Calculated properties

Compound & System & Functional & Result \\
\hline
reaction tmeda* → CH3N(CH3)CH2CHN(CH3)CH3* + H* on Al/Ni-terminated NiAl(110) & tmeda: tetramethylethylenediamine & rev-vdW-DF2 & TS C···H distance (bond cleavage) 1.50 Å; ν‡ (magnitude of the imaginary frequency, fixed slab) 971 cm⁻¹; net Bader charge on the adsorbate in the activated complex -0.47 e; zero-point energy contribution to the forward activation barrier -0.17 eV \\
wurtzite AlN doped with Sc (33.3% of all cation sites), with the dopants restricted to alternating c-planes & stress-free, Al32Sc16N48 cell & r2SCAN & lattice parameter a 3.254 Å; cell parameter c 5.085 Å \\